## HfZr2Fe7Co2 (C2, monoclinic)
PET-OMat-S (machine-learned potential) results
isotropic aggregate V_S: 2.591 km s⁻¹
Θ_D (elastic): 359.3 K

## Pd4Cd4Ag (Imm2, orthorhombic)
MACE-MPA-0 (machine-learned potential) results
isotropic aggregate V_S: 1.717 km s⁻¹
Θ_D (elastic): 220.3 K